According to rev-vdW-DF2, Mo(111) with adsorbed cyclo-C(CC)CHCHCHCHCH has a shortest bond from adsorbate C to surface Mo of 2.12 Å and a longest C-C bond length within the adsorbate of 1.46 Å.